First-principles data

an extra B atom in amorphous W39Si23N38, relaxed from the largest voids, mean over sites by DFT (r2SCAN) (remark: this method missed its lab check; a learned potential made the glass; some hops end in hardly any well; single hops understate the barrier to diffusion) -> minimum single-hop barrier 1.24 eV, saddle-point energy of the lowest-barrier hop relative to bulk B 1.15 eV
additional potassium atom in the amorphous Cu$_{50}$Ta$_{50}$ matrix, starting positions at the largest voids, after relaxation, mean over sites by DFT (r2SCAN) (remark: this method missed its lab check; a learned potential made the glass; single hops understate the barrier to diffusion) -> minimum single-hop barrier 1.44 eV
additional rhenium atom in the amorphous Ta$_{75}$Si$_{25}$ matrix, starting positions at the largest voids, after relaxation, mean over sites by DFT (r2SCAN) (remark: this method missed its lab check; a learned potential made the glass; some hops don't start from their lowest state; single hops understate the barrier to diffusion) -> minimum single-hop barrier 1.03 eV, saddle-point energy of the lowest-barrier hop relative to bulk Re 2.10 eV
additional sodium atom in the amorphous Cu$_{50}$Zr$_{50}$ matrix, starting positions at the largest voids, after relaxation, mean over sites by PBEsol on r²SCAN geometries (remark: the same calculation in r2SCAN missed its lab check; a learned potential made the glass; single hops understate the barrier to diffusion) -> minimum single-hop barrier 1.09 eV
additional boron atom in the amorphous Ru$_{70}$Ta$_{30}$ matrix, starting positions at the largest voids, after relaxation, mean over sites by DFT (r2SCAN) (remark: this method missed its lab check; a learned potential made the glass; single hops understate the barrier to diffusion) -> minimum single-hop barrier 1.08 eV
an extra Re atom in amorphous NbN, relaxed from the largest voids, mean over sites by RPBE on r²SCAN geometries (remark: the same calculation in r2SCAN missed its lab check; a learned potential made the glass; other atoms move most in some hops; the glass settled further at some sites; some hops end in hardly any well; single hops understate the barrier to diffusion) -> minimum single-hop barrier 1.77 eV, saddle-point energy of the lowest-barrier hop relative to bulk Re 3.30 eV
an extra Na atom in amorphous Ta39Al14N47, relaxed from the largest voids, mean over sites by PBEsol on r²SCAN geometries (remark: the same calculation in r2SCAN missed its lab check; a learned potential made the glass; other atoms move most in some hops; single hops understate the barrier to diffusion) -> minimum single-hop barrier 1.73 eV, saddle-point energy of the lowest-barrier hop relative to bulk Na 2.61 eV
additional gallium atom in the amorphous Mo$_{2}$C matrix, starting positions at the largest voids, after relaxation, mean over sites by PBEsol on r²SCAN geometries (remark: the same calculation in r2SCAN missed its lab check; a learned potential made the glass; single hops understate the barrier to diffusion) -> minimum single-hop barrier 1.47 eV, saddle-point energy of the lowest-barrier hop relative to bulk Ga 2.53 eV